{"compound": "SrCaP₂", "space_group": "#189", "method": "r2SCAN+rVV10", "field gradient Vzz (Sr) [×10²¹ V/m²]": -2.90, "field gradient's asymmetry (Sr)": 0.35, "quadrupole coupling size (Sr) [MHz]": 21.4, "highest NQR line (Sr) [MHz]": 3.53, "field gradient Vzz (Ca) [×10²¹ V/m²]": -1.21, "field gradient's asymmetry (Ca)": 0.09}
{"compound": "CaGd₄ON₄", "space_group": "#87", "method": "DFT-r2SCAN", "field gradient Vzz (N) [×10²¹ V/m²]": 0.56, "field gradient's asymmetry (N)": 0.47, "quadrupole coupling size (N) [MHz]": 0.278, "highest NQR line (N) [MHz]": 0.241}
{"compound": "SrIn₂Te₂Se₂", "space_group": "#66", "method": "r2SCAN+rVV10", "field gradient Vzz (Sr) [×10²¹ V/m²]": -3.19, "field gradient's asymmetry (Sr)": 0.16, "quadrupole coupling size (Sr) [MHz]": 23.5, "highest NQR line (Sr) [MHz]": 3.91, "field gradient Vzz (In) [×10²¹ V/m²]": -4.49, "field gradient's asymmetry (In)": 0.84}
{"compound": "FeCH₃PO₃·H₂O", "space_group": "#4", "method": "r2SCAN+rVV10", "field gradient Vzz (Fe) [×10²¹ V/m²]": 16.4, "field gradient's asymmetry (Fe)": 0.23, "field gradient Vzz (C) [×10²¹ V/m²]": 0.107, "field gradient's asymmetry (C)": 1, "field gradient Vzz (P) [×10²¹ V/m²]": -3.04, "field gradient's asymmetry (P)": 0.81}